Calculated properties

Within r2SCAN meta-GGA, S1 Sc2 Si1 (R-3m) (temp. 300 K) is found to have a frequency below which phonons contribute 50% of κL in 100 nm grains of 144 cm⁻¹ and a frequency below which phonons contribute 90% of κL in 100 nm grains of 222 cm⁻¹.

Ge1 S4 Sn3 (Pm) (temp. 600 K) was studied in r2SCAN+rVV10, where its frequency below which phonons contribute 50% of κL in 100 nm grains equals 49 cm⁻¹ and its frequency below which phonons contribute 90% of κL in 100 nm grains equals 114 cm⁻¹.

Within r2SCAN meta-GGA, barium aluminum niobate (Ba2AlNbO6) (Fm-3m) (temp. 300 K) is found to have a frequency below which phonons contribute 50% of κL in 100 nm grains of 101 cm⁻¹ and a frequency below which phonons contribute 90% of κL in 100 nm grains of 339 cm⁻¹.

Within r2SCAN meta-GGA, Cu1 Dy3 S7 Si1 (P63) (temp. 300 K) is found to have a frequency below which phonons contribute 50% of κL in 100 nm grains of 44 cm⁻¹ and a frequency below which phonons contribute 90% of κL in 100 nm grains of 118 cm⁻¹.

α-aluminium arsenate (temp. 600 K) was studied in r2SCAN meta-GGA, where its frequency below which phonons contribute 50% of κL in 100 nm grains equals 61 cm⁻¹ and its frequency below which phonons contribute 90% of κL in 100 nm grains equals 269 cm⁻¹.

Hf2 La2 O5 Se2 (I4/mmm) (temp. 600 K) was studied in r2SCAN meta-GGA, where its frequency below which phonons contribute 50% of κL in 100 nm grains equals 78 cm⁻¹ and its frequency below which phonons contribute 90% of κL in 100 nm grains equals 322 cm⁻¹.

Cu2 S2 Se1 Si1 (Imm2) (temp. 600 K) was studied in r2SCAN meta-GGA, where its frequency below which phonons contribute 50% of κL in 100 nm grains equals 46 cm⁻¹ and its frequency below which phonons contribute 90% of κL in 100 nm grains equals 284 cm⁻¹.

Sr2Mg(BO3)2 (C2/m) (at 600 K) was studied in r2SCAN meta-GGA, where its frequency below which phonons contribute 50% of κL in 100 nm grains equals 84 cm⁻¹ and its frequency below which phonons contribute 90% of κL in 100 nm grains equals 323 cm⁻¹.

Within r2SCAN meta-GGA, Ba3 Ca1 Si2 (Ibam) (temp. 600 K) is found to have a frequency below which phonons contribute 50% of κL in 100 nm grains of 44 cm⁻¹ and a frequency below which phonons contribute 90% of κL in 100 nm grains of 150 cm⁻¹.

Cu1 O3 Y1 (Pbcm) (temp. 600 K) was studied in r2SCAN meta-GGA, where its frequency below which phonons contribute 50% of κL in 100 nm grains equals 90 cm⁻¹ and its frequency below which phonons contribute 90% of κL in 100 nm grains equals 279 cm⁻¹.

CsPrHgSe3 (Cmcm) (at 300 K) was studied in r2SCAN+rVV10, where its frequency below which phonons contribute 50% of κL in 100 nm grains equals 35 cm⁻¹ and its frequency below which phonons contribute 90% of κL in 100 nm grains equals 91 cm⁻¹.

Within r2SCAN meta-GGA, Bi1 K1 Li6 O6 (R-3m) (temp. 300 K) is found to have a frequency below which phonons contribute 50% of κL in 100 nm grains of 82 cm⁻¹ and a frequency below which phonons contribute 90% of κL in 100 nm grains of 356 cm⁻¹.

Within r2SCAN+rVV10, Cs3 O3 Sb1 (P213) (temp. 300 K) is found to have a frequency below which phonons contribute 50% of κL in 100 nm grains of 23 cm⁻¹ and a frequency below which phonons contribute 90% of κL in 100 nm grains of 62 cm⁻¹.

Within r2SCAN meta-GGA, Ga1 O6 Sb1 Ti1 (P42nm) (temp. 600 K) is found to have a frequency below which phonons contribute 50% of κL in 100 nm grains of 106 cm⁻¹ and a frequency below which phonons contribute 90% of κL in 100 nm grains of 288 cm⁻¹.

Mg2SiO4 (Cmc21) (at 600 K) was studied in r2SCAN meta-GGA, where its frequency below which phonons contribute 50% of κL in 100 nm grains equals 156 cm⁻¹ and its frequency below which phonons contribute 90% of κL in 100 nm grains equals 484 cm⁻¹.

CuV(PO4)2 (P21/m) (at 600 K) was studied in r2SCAN meta-GGA, where its frequency below which phonons contribute 50% of κL in 100 nm grains equals 77 cm⁻¹ and its frequency below which phonons contribute 90% of κL in 100 nm grains equals 309 cm⁻¹.

Within r2SCAN meta-GGA, Ag1 As3 Ge2 (Cc) (temp. 600 K) is found to have a frequency below which phonons contribute 50% of κL in 100 nm grains of 40 cm⁻¹ and a frequency below which phonons contribute 90% of κL in 100 nm grains of 111 cm⁻¹.

kotoite (magnesium orthoborate) (temp. 300 K) was studied in r2SCAN meta-GGA, where its frequency below which phonons contribute 50% of κL in 100 nm grains equals 152 cm⁻¹ and its frequency below which phonons contribute 90% of κL in 100 nm grains equals 282 cm⁻¹.

Cu1 Mn2 O8 P2 (P-1) (temp. 600 K) was studied in r2SCAN+U, where its frequency below which phonons contribute 50% of κL in 100 nm grains equals 73 cm⁻¹ and its frequency below which phonons contribute 90% of κL in 100 nm grains equals 200 cm⁻¹.

Be2Sn2AsP3 (C2) (at 600 K) was studied in r2SCAN meta-GGA, where its frequency below which phonons contribute 50% of κL in 100 nm grains equals 68 cm⁻¹ and its frequency below which phonons contribute 90% of κL in 100 nm grains equals 148 cm⁻¹.